DFT results

HSE06 gives AuBaSn (Pnma) a calculated band gap of 0.00 eV.
r2SCAN predicts that Ba2PtCuSb2 (P-6m2) has a formation energy of -0.98 eV per atom.
HSE06 predicts that ordered Mg₀.₅Zn₀.₅S (P3m1) (superlattice with a 3 + 3 repeat) has a volume of 21.3 Å³ per atom.
PBEsol gives C₂MoTa (P6̄m2) (superlattice with a 2 + 2 repeat) a volume of 10.7 Å³ per atom.
HSE06 predicts that TaNbB4 (P6/mmm) (2 + 2 superlattice) has an elastic constant C33 of 490.9 GPa, an elastic constant C44 of 226.9 GPa, a Poisson's ratio (Hill average) of 0.214, a longitudinal speed of sound in a polycrystal of 7.987 km/s, a transverse speed of sound in a polycrystal of 4.819 km/s and an elastic Debye temperature of 760.1 K.
r2SCAN+D3(BJ) gives BaCaMg4Sb4 (Cmmm) (1 + 1 superlattice) an onset of strong absorption (10 per μm) of 1.871 eV, a reflectance at 589 nm of 43.88 %, a refractive index at 589 nm of 4.600, an extinction coefficient at 589 nm of 1.195, a refractive index at 193 nm of 0.856 and an extinction coefficient at 193 nm of 2.183.
EAM (force field) predicts that FeNi₄Pd (P3̄m1) (superlattice with a 1 + 1 repeat) has an elastic constant C44 of 51.20 GPa, a Poisson's ratio (Hill average) of 0.329, a longitudinal speed of sound in a polycrystal of 4.979 km/s, a transverse speed of sound in a polycrystal of 2.512 km/s and an elastic Debye temperature of 367.9 K.
MACE-MPA-0 (machine-learned potential) gives AsHSr (R3m) a formation energy of -0.73 eV per atom.